{"compound": "Pb3GeSSe2Te", "system": "sheet, +1.5% uniaxial strain along a shortest lattice vector", "method": "DFT (PBE)", "lattice constant a [Å]": 4.399, "lattice constant b [Å]": 8.621, "mean distance to the nearest neighbour [Å]": 2.754, "height between the outermost atoms [Å]": 3.137, "shortest distance from Pb to its first shell of neighbours [Å]": 2.791, "longest distance from Pb to its first shell of neighbours [Å]": 3.254}
{"compound": "Sn6Ni2Co", "space_group": "P-3m1", "method": "DFT-LDA", "remark": "doubtful: it includes the strain energy of another functional's geometry", "formation energy [eV per atom]": -0.12}
{"compound": "antiperovskite InTi3C", "method": "DFT (PBEsol)", "calculated band gap [eV]": 0.00}
{"compound": "InCdAlO4", "space_group": "R3m", "system": "pressurized to 7.5 GPa", "method": "r2SCAN meta-GGA", "calculated smallest direct gap [eV]": 1.754}